Simulation summary

As measured, LiNbO3 (R3c) has a bulk modulus of 112 GPa.
Q: What does DFT-PBE give for ferroelectric LiNbO3 [R3c]?
A: The bulk modulus B0 is 105 GPa.